Calculated properties

crystal; symmetry; method; average DOS within approximately ±0.2 eV of the Fermi level [states/eV per atom]; average electron speed at the Fermi level [10⁵ m/s]
CdYSn2; P4/mmm; SCAN; 0.391; 8.117